Calculated properties

When a Bi3AsSe3(100) slab [P21/m] (outermost layer Se, subsurface Bi) is calculated with r²SCAN+rVV10, the average surface stress (fxx + fyy)/2 (positive in tension) is 0.4 N/m.

We ran r²SCAN on a PdCuBiS3(001) slab [P212121] (outermost layer Cu, subsurface 2 S) and found that its average surface stress (fxx + fyy)/2 (positive in tension) is 0.4 N/m.

When a Cr5ZrP3(100) slab [P21/m] (outermost layer Cr, subsurface P) is calculated with r²SCAN, the average surface stress (fxx + fyy)/2 (positive in tension) is 0.8 N/m.

We ran r²SCAN on a PtLa(110) slab [Cmcm] (outermost layer Pt, subsurface La) and found that its average surface stress (fxx + fyy)/2 (positive in tension) is 0.8 N/m.

When a silver diphosphide(10-1) slab [P21/c] (outermost layer P, subsurface P and Ag) is calculated with r²SCAN, the average surface stress (fxx + fyy)/2 (positive in tension) is 0.9 N/m.

We ran r²SCAN on a Sn2Ti6P(10-10) slab [P-62m] (outermost layer Ti, subsurface Sn) and found that its average surface stress (fxx + fyy)/2 (positive in tension) is 1.7 N/m.

When a CdNi4Tm(100) slab [F-43m] (outermost layer half a plane of Tm, subsurface 2 Ni) is calculated with r²SCAN, the average surface stress (fxx + fyy)/2 (positive in tension) is 1.6 N/m.

We ran r²SCAN on the (107) surface of Ce3Rh4Si4 [Immm] (ending in Rh over Rh and Si) and found that its average surface stress (fxx + fyy)/2 (positive in tension) is 0.3 N/m.